| crystal | symmetry | case | theory | isotropic ¹³C hyperfine coupling a [MHz] | axial ¹³C hyperfine coupling b (A∥ = a + 2b) [MHz] | net spin on the atom (in its Voronoi cell) [electrons] | net s spin on the atom (in its PAW sphere) [electrons] | net p spin on the atom (in its PAW sphere) [electrons] |
|---|---|---|---|---|---|---|---|---|
| 4H-SiC | P63mc | O on C's site next to O on C's site, 4H polytype, charge -1, spin 1/2, on the hexagonal site of C and the hexagonal site of C, about C1 symmetry, nucleus: C with 4 Si at 1.87 to 1.94 Å, 1.94 Å from the atom with the most spin | DFT-HSE06 | 36.8 | 5.13 | 0.056 | 0.006 | 0.026 |